Crystal & Space group & System & Theory & Volume [Å³/atom] \\
\hline
MgZn5O6 & P-3m1 & - & GGA-PBEsol & 9.6 \\
orthorhombic molybdenum monoarsenide & Cmcm, #63 & - & revTPSS & 16.2 \\
orthorhombic MgNZr3 & Pmmm, #47 & -3.6% [100] uniaxial strain & HISS & 18.5 \\
In4AlAs3Sb2 & R3m & -0.75% biaxial strain in the (0001) plane & HSE06 hybrid DFT & 29.6 \\